Computed values

When a Cl atom (bonded to W) of intact adsorbed WOCl4 on uncovered (111) face of CoSi2 with a terminal silicon–cobalt–silicon trilayer (surface coverage 0.91 nm⁻²) is calculated with RPBE ΔSCF on r2SCAN+rVV10 geometries (remark: not checked against measurements; partly dissociated, with a bond stretched by over 18%; at best metastable, as a reacted form is lower; a charge-transfer final state, so the main line may lie higher), the BE(Cl 2p3/2) + Φ(adsorbate-free surface) − BE(Cl 2p3/2, Cl bonded to W in WOCl4 gas) is -2.72 eV. We ran r2SCAN ΔSCF on r2SCAN+rVV10 geometries on a Cl atom (bonded to 3 Ir of the surface) of the adsorbed product of the step TiCl4 → TiCl3* + Cl* on pristine iridium (111) substrate (surface coverage 0.98 nm⁻²) (remark: not checked against measurements; the product may have lower forms) and found that its BE(Cl 2p3/2) + Φ(adsorbate-free surface) − BE(Cl 2p3/2, Cl bonded to Ti in TiCl4 gas) is -1.73 eV, its Cl 2p3/2 BE shift, initial-state part (adsorbate-free surface WF added, reference: Cl bonded to Ti in gas-phase TiCl4) is 1.38 eV and its electronic relaxation part of the work-function-corrected chlorine 2p3/2 XPS shift vs. Cl attached to Ti in TiCl4 vapour (Φ of the adsorbate-free surface added) is -3.11 eV. When a Cl atom (in Cl4HMo; bonded to Mo; 5.1 Å above the adsorbate-free surface's top heavy atom) of reacted MoOCl4 (split into Cl4Mo (on H) and O (on Si)) on hydrogen-passivated Si(100)-2×1 surface with a single H on every dimer atom (surface coverage 0.85 nm⁻²) is calculated with HSE06 ΔSCF on r2SCAN+rVV10 geometries (remark: not checked against measurements; other products may be lower; less sure, as electrons probably drifted into a level that the hole pulls down), the ΔBE(Cl 2p3/2) vs. Cl bonded to Mo in MoOCl4(g) is -2.54 eV. We ran PBEsol ΔSCF on r2SCAN+rVV10 geometries on a Cl atom (bonded to 2 In of the surface) of reacted TiCl4 (split into Cl3Ti (on In and O) and Cl (on In)) on bare bixbyite In2O3(111) (coverage 0.56 per nm²) (remark: not checked against measurements; other products may be lower) and found that its ΔBE(Cl 2p3/2) vs. Cl bonded to Ti in TiCl4(g) is -2.46 eV. We ran HSE06 ΔSCF on r2SCAN+rVV10 geometries on a Cl atom (in Cl2HHfO; bonded to Hf; one of 2 alike) of the adsorbed product of the step O-HfCl3* + H2O → O-HfCl2(OH)* + HCl (earlier: HfCl4 binds at O-H and loses Cl as HCl) on hydroxylated monoclinic HfO2(001), with 7.6 bridging OH per nm² (coverage 0.95 per nm²) (remark: not checked against measurements; the product may have lower forms) and found that its ΔBE(Cl 2p3/2) vs. Cl bonded to Hf in HfCl4(g) is -2.72 eV. We ran PBEsol ΔSCF on r2SCAN+rVV10 geometries on a Cl atom (bonded to Ta, and to Ru of the surface; one of 2 alike) of intact adsorbed TaCl5 on Ru(0001), with a quarter layer of O in hcp hollows (2×2) (coverage 0.99 per nm²) (remark: not checked against measurements) and found that its ΔEB(Cl 2p3/2) + Φ(adsorbate-free surface), relative to the average over 5 Cl bonded to Ta in gaseous TaCl5 is -1.82 eV. When a Cl atom (bonded to Mo; Cl-Mo 2.29 Å) of intact adsorbed MoOCl4 on bare monoclinic ZrO2(-111) (coverage 0.75 per nm²) is calculated with HSE06 ΔSCF on r2SCAN+rVV10 geometries (remark: not checked against measurements; partly dissociated, with a bond stretched by over 18%; less sure, as electrons probably drifted into a level that the hole pulls down), the ΔBE(Cl 2p3/2) vs. Cl bonded to Mo in MoOCl4(g) is -2.14 eV. When a Cl atom (bonded to N of the surface) of reacted Cl2 (split into Cl (on N) and Cl (on Ga)) on clean GaN(10-10) surface (surface coverage 1.01 nm⁻²) is calculated with PBEsol ΔSCF on r2SCAN+rVV10 geometries (remark: not checked against measurements; other products may be lower; less sure, as electrons probably drifted into a level that the hole pulls down), the chemical shift ΔEb of the chlorine 2p3/2 binding energy relative to chlorine bonded to chlorine in Cl2 vapour is -2.80 eV. When a Cl atom (in Cl2Mo; bonded to Mo; Cl-Mo 2.27 Å) of the adsorbed product of the step O-H* + (O)2MoCl3* → (O)3MoCl2* + HCl (earlier: MoCl5 binds at O-H and loses Cl as HCl, then the grafted group loses Cl as HCl to another O-H) on amorphous SiO2 with 4.1 OH per nm² (coverage 0.69 per nm²) is calculated with PBEsol ΔSCF on r2SCAN+rVV10 geometries (remark: not checked against measurements; one small patch, and a learned potential made the glass; the surface is metastable, as it has a lower form; the product may have lower forms), the ΔBE(Cl 2p3/2) vs. Cl bonded to H in HCl(g) is -2.61 eV. When a Cl atom (in Cl3Si; bonded to Si; one of 3 alike) of the adsorbed product of the step O-H* + SiCl4 → O-SiCl3* + HCl on Ge(100)-(2×1):H,OH with one of each on every dimer and all OH along the same edge of the row (surface coverage 0.78 nm⁻²) is calculated with r2SCAN ΔSCF on r2SCAN+rVV10 geometries (remark: not checked against measurements; the product may have lower forms), the ΔBE(Cl 2p3/2) vs. Cl bonded to Si in SiCl4(g) is -1.65 eV, the initial-state term of ΔEB(Cl 2p3/2) relative to Cl attached to Si in SiCl4 gas is -0.08 eV and the final-state relaxation contribution to the Cl 2p3/2 chemical shift from chlorine bonded to silicon in the free SiCl4 molecule is -1.57 eV. We ran RPBE ΔSCF on r2SCAN+rVV10 geometries on a Cl atom (bonded to Mo, and to 2 Cu of the surface) of intact adsorbed MoO2Cl2 on pristine copper (100) substrate (surface coverage 0.99 nm⁻²) (remark: not checked against measurements; at best metastable, as a reacted form is lower) and found that its BE(Cl 2p3/2) + Φ(adsorbate-free surface) − BE(Cl 2p3/2, Cl bonded to Mo in MoO2Cl2 gas) is -3.60 eV. We ran HSE06 ΔSCF on r2SCAN+rVV10 geometries on a Cl atom (bonded to Al of the surface; accepting an H bond from O) of reacted HCl (split into Cl (on Al) and H (on O)) on Al2O3(1-102) (α phase, hydroxylated, terminal OH: 4.1 nm⁻², bridging OH: 4.1 nm⁻²) (surface coverage 0.82 nm⁻²) (remark: not checked against measurements; other products may be lower) and found that its ΔBE(Cl 2p3/2) vs. Cl bonded to H in HCl(g) is -3.96 eV. When a Cl atom (in AlCl2; bonded to Al; accepting an H bond from N; one of 2 alike) of the adsorbed product of the step N-H* + AlCl3 → N-AlCl2* + HCl on TiN(111) slab capped by a complete layer of NH in place of the next N plane (surface coverage 1.08 nm⁻²) is calculated with PBEsol ΔSCF on r2SCAN+rVV10 geometries (remark: not checked against measurements; an idealized termination; the product may have lower forms), the BE(Cl 2p3/2) + Φ(adsorbate-free surface) − BE(Cl 2p3/2, Cl bonded to Al in AlCl3 gas) is -4.74 eV. When a Cl atom (bonded to Zr, and to Ti of the surface; one of 3 alike) of intact adsorbed ZrCl4 on pristine anatase TiO2(101) (surface coverage 0.86 nm⁻²) is calculated with PBEsol ΔSCF on r2SCAN+rVV10 geometries (remark: not checked against measurements), the ΔBE(Cl 2p3/2) vs. Cl bonded to Zr in ZrCl4(g) is -2.20 eV. When a Cl atom (bonded to Si of the surface) of reacted SiHCl3 (split into Cl2HSi (on N and Si) and Cl (on Si)) on pristine (0001) facet of β-phase Si3N4 (surface coverage 0.67 nm⁻²) is calculated with HSE06 ΔSCF on r2SCAN+rVV10 geometries (remark: not checked against measurements; the surface is metastable, as it has a lower form; other products may be lower), the ΔBE(Cl 2p3/2) vs. Cl bonded to Si in SiHCl3(g) is -1.58 eV. We ran r2SCAN ΔSCF on r2SCAN+rVV10 geometries on a Cl atom (bonded to Si, and to Ni of the surface) of intact adsorbed SiCl2 on clean NiSi(010) (Pnma setting, b the shortest axis) (surface coverage 0.89 nm⁻²) (remark: not checked against measurements; the thin slab distorts; the surface is metastable, as it has a lower form; at best metastable, as a reacted form is lower) and found that its BE(Cl 2p3/2) + Φ(adsorbate-free surface) − BE(Cl 2p3/2, Cl bonded to Si in SiCl2 gas) is -2.18 eV, its Cl 2p3/2 BE shift, initial-state part (adsorbate-free surface WF added, reference: Cl bonded to Si in gas-phase SiCl2) is 0.37 eV and its electronic relaxation part of the work-function-corrected chlorine 2p3/2 XPS shift vs. Cl attached to Si in SiCl2 vapour (Φ of the adsorbate-free surface added) is -2.55 eV. We ran PBEsol ΔSCF on r2SCAN+rVV10 geometries on a Cl atom (in Cl4Mo; bonded to Mo, and to 3 Ti of the surface; one of 3 alike) of the adsorbed product of the step MoCl5 → MoCl4* + Cl* on pristine titanium (0001) substrate (surface coverage 0.84 nm⁻²) (remark: not checked against measurements; the product may have lower forms) and found that its BE(Cl 2p3/2) + Φ(adsorbate-free surface) − BE(Cl 2p3/2, Cl bonded to H in HCl gas) is -2.86 eV. When a Cl atom (bonded to Hf; Cl-Hf 2.33 Å) of intact adsorbed HfCl4 on unterminated 4H-SiC(11-20) surface (surface coverage 0.93 nm⁻²) is calculated with PBEsol ΔSCF on r2SCAN+rVV10 geometries (remark: not checked against measurements), the ΔBE(Cl 2p3/2) vs. Cl bonded to Hf in HfCl4(g) is -1.62 eV. When a Cl atom (in Cl3Ti; bonded to Ti, and to 2 Zn of the surface) of reacted TiCl4 (split into Cl3Ti (on F, O and Zn) and Cl (on Zn)) on fluorinated ZnO(10-10) surface of wurtzite, 11.9 F per nm² (surface coverage 0.75 nm⁻²) is calculated with PBEsol ΔSCF on r2SCAN+rVV10 geometries (remark: not checked against measurements; the surface is metastable, as it has a lower form; other products may be lower), the ΔBE(Cl 2p3/2) vs. Cl bonded to Ti in TiCl4(g) is -0.15 eV.